formula; symmetry; functional; ω_p [eV]; rms Fermi velocity ⟨v_F²⟩^(1/2) [×10⁵ m/s]; ρλ [×10⁻¹⁶ Ω m²]; min. plasma freq. [eV]; maximum plasma energy ħω_p [eV]; resistivity–mean free path product along the best axis [×10⁻¹⁶ Ω m²]
Pd5IrLa6; Immm; r2SCAN meta-GGA; 4.37; 5.03; 13.8; 4.04; 4.61; 12.5